Computed values

Sc$_{3}$RuAl$_{2}$ (P4/mmm) by DFT-PBEsol → N(E) within ~0.4 eV of E$_{F}$ 0.398 states/eV per atom
Ti$_{3}$V$_{3}$C$_{5}$N (P4/mmm), neutral vanadium monovacancy ($\mathrm{v_{V}}$) (next to 6 C), 48-atom supercell by PBEsol+DMFT → maximum dynamically screened moment of a d shell in the paramagnetic state 0.441 Bohr magnetons, max. instantaneous d moment 1.780 Bohr magnetons
1T-PtTe$_{2}$, gallium on the platinum site ($\mathrm{Ga_{Pt}}$), site fraction 1/9 by r²SCAN-L (remark: doubtful: it includes the strain energy of another functional's geometry) → ΔE$_{sub}$ 0.6 eV
PuH$_{2}$ (Fm$\bar{3}$m), tungsten on the plutonium site ($\mathrm{W_{Pu}}$), site fraction 1/8 by DFT (LDA) (remark: not the ground state) → ΔE$_{sub}$ 1.7 eV
Mg$_{2}$Cd$_{5}$STe$_{6}$ (Cm), bromine on the tellurium site ($\mathrm{Br_{Te}}$) (site 5 of 6), site fraction 1/12 by DFT-r2SCAN → ΔE$_{sub}$ 0.6 eV
MgCuInTe3 (Cm), (010) surface, 6.6 Å film by MS0 → ionisation energy 5.0 eV
Ni$_{2}$AgSb$_{4}$ (C2/m) by DFT-HSE06 (remark: doubtful: it relaxed to a cell whose proportions differ from the given one's by over 8%) → N(E) within ~0.4 eV of E$_{F}$ 0.280 states/eV per atom
MgSc$_{5}$ (P$\bar{6}$m2), lutetium on the scandium site ($\mathrm{Lu_{Sc}}$) (site 1 of 3), site fraction 1/20 by BEEF-vdW (remark: doubtful: it includes the strain energy of another functional's geometry) → ΔE$_{sub}$ 0.1 eV